Computed values

With MS0, we obtain for Mg25Sn2Te27 (No. 8) (close pair) (remark: doubtful: it includes the strain energy of another functional's geometry) an energy change ΔE on forming the pair from isolated defects of -0.021 eV.

Calculations on Cd5HgSbSe5 (No. 146) (middle pair) with PBEsol (remark: doubtful: the reference from which the result counts may be unsound) yield an energy change ΔE on forming the pair from isolated defects of -0.249 eV.

Calculations on Hg7BiO8 (P1) (middle pair) with PET-MAD-S 1.6+D3(BJ) (machine-learned potential) yield an energy change ΔE on forming the pair from isolated defects of 0.156 eV.

With r²SCAN, we obtain for CdS10Te6Zn15 (No. 156) (far pair) an energy change ΔE on forming the pair from isolated defects of -0.048 eV.

Calculations on AuNi4Pd7Zn4 (No. 71) (close pair) with PBEsol (remark: doubtful: the cells may differ in a second way, such as a distortion that only some of them made, so their differences needn't come from the stated change) yield an energy change ΔE on forming the pair from isolated defects of -0.320 eV.

Calculations on CS7Zn8 (No. 186) (far pair) with r²SCAN (remark: doubtful) yield an energy change ΔE on forming the pair from isolated defects of -0.091 eV.

Calculations on Sn3Ge6Si14P (P1) (close pair) with vdW-DF2 (remark: doubtful: it includes the strain energy of another functional's geometry) yield an energy change ΔE on forming the pair from isolated defects of 0.321 eV.

Calculations on P2S15Se13Sn12Ti3 (No. 8) (close pair) with LDA (remark: doubtful: it includes the strain energy of another functional's geometry) yield an energy change ΔE on forming the pair from isolated defects of -0.344 eV.

With HSE06+D3(BJ), we obtain for Pt5SSe7Te2 (No. 2) (close pair) (remark: doubtful: it includes the strain energy of another functional's geometry) an energy change ΔE on forming the pair from isolated defects of -0.026 eV.

With PET-OMAD-S (machine-learned potential), we obtain for Ag9Ga2Sn16 (No. 8) (far pair) (remark: doubtful: it relaxed to a cell whose proportions differ from the given one's by over 8%) an energy change ΔE on forming the pair from isolated defects of -0.037 eV.

With PET-MAD-S 1.6 (machine-learned potential), we obtain for Al27Cu2Ni16 (No. 8) (middle pair) an energy change ΔE on forming the pair from isolated defects of 0.036 eV.

Calculations on Al4Pt7Sn (No. 8) (close pair) with r2SCAN+SOC (remark: doubtful: it includes the strain energy of another functional's geometry) yield an energy change ΔE on forming the pair from isolated defects of 0.886 eV.

With SevenNet-0 (machine-learned potential), we obtain for As8P3SbTa6 (No. 8) (middle pair) an energy change ΔE on forming the pair from isolated defects of 0.010 eV.

Calculations on Al10Au2Mn (No. 1) (close pair) with PET-OMat-S (machine-learned potential) yield an energy change ΔE on forming the pair from isolated defects of 0.070 eV.

With r2SCAN+rVV10, we obtain for Cd4Cs7KPb4 (No. 8) (middle pair) an energy change ΔE on forming the pair from isolated defects of -0.007 eV.

With PBEsol, we obtain for F16Rb6S2Zr3 (No. 1) (far pair) an energy change ΔE on forming the pair from isolated defects of -3.328 eV.